DFT results

## Si(100)-(2×1) with Br-saturated dimers (1 Br on each dimer Si), one impact of a neutral 50 eV Ar atom, incident along the normal, on a line that passes 0.53 Å from Si 2.5 Å below the top and 1.39 Å from Si 3.8 Å below the top, slab at 0 K, at the moment of the greatest force on the projectile
RPBE on r²SCAN geometries results
remark: not checked against measurements; one trajectory, not a mean
potential energy V (zero for the slab at rest with the projectile far away): 25.03 eV

## bare W(100) surface, one impact of a neutral 25 eV He atom, incident along the normal, on a line that passes 0.70 Å from W at the top and 1.57 Å from W 1.5 Å below the top, slab at 0 K, at the moment of the greatest force on the projectile
r²SCAN+rVV10 on r²SCAN geometries results
remark: not checked against measurements; one trajectory, not a mean
potential energy V (zero for the slab at rest with the projectile far away): 15.04 eV